Calculated properties

1. O-site F dopant in a-InGaZnO₄ (3 K/ps quench), O site with bonds of 1.90 Å to Ga, 1.92 and 2.01 Å to Zn and 2.30 Å to In before substitution: HISS (remark: a learned potential made the glass; not checked against measurements; one site in one model; includes a lasting rearrangement of the glass) Fermi level, counted upwards from the conduction band minimum, at which the ion takes two electrons and parts into a neutral O vacancy and a distant ion (charge +1) 0.22 eV
2. cubic trimolybdenum silicide in Pm3̄n, no. 223, Al dissolved, chemical potentials bounded by the elemental phases or spontaneous vacancy formation, competing compounds not considered: r²SCAN (remark: not checked against measurements; this route is in doubt) equilibrium activation energy for diffusion by the interstitial mechanism, relative to its most stable site (Mo-rich limit) 8.58 eV, equilibrium activation energy for diffusion by the interstitial mechanism, relative to its most stable site (Si-rich limit) 7.25 eV
3. amorphous InGaO_x (In/Ga = 2/1), O atom (bonded to 3 In and 1 Ga; 3.27 Å from the defect) at an O vacancy (charge 0; the missing O was bonded to 4 In; nearest metals In at 1.6 Å, In at 2.2 Å, In at 2.2 Å, In at 2.6 Å and In at 3.6 Å): r²SCAN (remark: such values missed their lab check; a learned potential made the glass; the sign means little, as η is near 1) ¹⁷O C_Q 0.83 MHz, quadrupolar asymmetry parameter ηQ 0.99
4. wurtzite ZnO with Sc on 8.33% of the cation sites and compensating vacancies on 4.17% of the cation sites, stress-free, one quasi-random Zn42Sc4O48 cell, single domain: r²SCAN+rVV10 (remark: this method missed its lab check; functionals disagree widely) piezoelectric charge coefficient (d33) 24.4 pm/V, piezoelectric strain coefficient d33,f of a laterally clamped film, along c 11.76 pm/V
5. ZnTe in F-43m, Ni on Zn's site, net spin 2 μB at charge 0 and 1 μB at charge -1: HISS (remark: such barriers missed their lab check, and real ones can be far lower) Marcus barrier for hole capture in charge state -1 1.21 eV
6. a-InGaZnO (In:Ga:Zn = 3:1:1), O atom (bonded to 3 In and 1 Zn; 3.59 Å from the defect) at an O vacancy with one H 2.9 Å away (charge -1; as H on metal; the missing O was bonded to 2 In, 1 Ga and 1 Zn; the metals nearest to the vacant site are In at 1.4 Å, Ga at 1.7 Å, In at 2.5 Å, Zn at 2.5 Å and In at 3.6 Å): HSE06 on r²SCAN geometries (remark: such values missed their lab check; a learned potential made the glass; metals trap two of the electrons, and in HSE06 such forms are almost never as stable as charge +1; the sign means little, as η is near 1) ¹⁷O C_Q -2.76 MHz
7. trigonal Ni₂Al₃ in P3̄m1, no. 164: RPBE on rescaled r²SCAN geometries Fermi-level density of states D(EF) of the bulk crystal 0.286 states/(eV atom)
8. near-interface Hf-O bond in amorphous HfO₂ on 1L MoS₂, 2.1 Å into the amorphous HfO2 from interface 1, total charge 0, reaction: Hf-O + HF → Hf-F + H-O: r²SCAN+rVV10 (remark: one path at one site in one model; a doubtful saddle; no saddle lies above both ends; not checked against measurements) Ea,rev 1.31 eV
9. SiO₂/Si₀.₅Ge₀.₅(001) stack with the Si₀.₅Ge₀.₅ coherently strained to silicon, Si atom (bonded to 1 H at 1.46 Å and 3 O at 1.62 to 1.64 Å; bonded to the added H; 2.0 Å into the amorphous SiO2 from the interface) at interstitial H (charge 0; spin moment 1 μB; 1.8 Å into the amorphous SiO2 from the interface) in a stack: HSE06 ΔSCF (remark: atoms' shifts narrowly missed their lab check; one small model of the interface; the alloy is an ordered stand-in; the mean of any spin-split line; the frozen core made Si's shifts 12% too large in test molecules) Si 2p core-level shift relative to the same atom in the defect-free structure 0.18 eV
10. Mn diffusion along the coincidence interface of Cu(111) with C-terminated 3C-SiC(-1-1-1), coincidence-site match of 13:9 surface cells, θ = 13.9°, SiC strain -1.4%, -1.4%: PBEsol (remark: the same calculation in r2SCAN missed its lab check; an idealized interface) Q along [1̄01] (formation + migration) 1.57 eV, Q along [12̄1] (formation + migration) 1.57 eV, activation energy in the easiest direction minus the bulk value -0.46 eV, segregation-corrected activation energy difference, Qgb + E_seg − Q_bulk (easiest direction) -1.14 eV
11. amorphous InGaO_x (In/Ga = 1/2), O atom (neighbours Ga at 1.83 Å (which has 4 O), Ga at 1.84 Å (4 O), In at 2.46 Å (6 O); 2.91 Å from the defect) at an O vacancy (charge +1; the missing O was bonded to 3 Ga; nearest metals Ga at 1.6 Å, Ga at 1.8 Å, Ga at 2.1 Å, In at 3.1 Å and Ga at 3.6 Å): HSE06 on r²SCAN geometries (remark: a learned potential made the glass; it may ionize in a larger cell; this form is never the stable one in HSE06) s-projected atomic spin population (PAW sphere) 0.007 electrons, p contribution to the atom's net spin in its projector augmented-wave (PAW) sphere 0.051 electrons
12. gaseous SbOCl, name: chlorooxoantimony: binary-encounter-Bethe (BEB) theory on G0W0 levels//ωB97X-D3(BJ) (remark: not checked against measurements) total cross section for ionization by electron impact at 12 eV 0.269 Å², total cross section for ionization by electron impact at 15 eV 1.59 Å², total cross section for ionization by electron impact at 20 eV 3.82 Å², total cross section for ionization by electron impact at 30 eV 6.73 Å², total cross section for ionization by electron impact at 50 eV 8.98 Å², total cross section for ionization by electron impact at 70 eV 9.37 Å²